Computed values

We ran r2SCAN+rVV10 on the fluorinated (110) surface of rutile SnO2 bearing 4.7 terminal and 4.7 bridging F atoms per nm², following uptake of 6.2 HF molecules per nm² (A = 1.29 nm² per surface cell) (remark: a rebuilt layer, which a real surface needn't reach; from a provisional projection; sensitive to the slab's thickness) and found that its mean ICOHP of the intact O–Sn back bonds before modification, for surface O bonded to 1 H of the added atoms is -4.76 eV and its post-modification mean ICOHP of surviving back bonds to Sn at surface O bonded to 1 added H is -4.45 eV.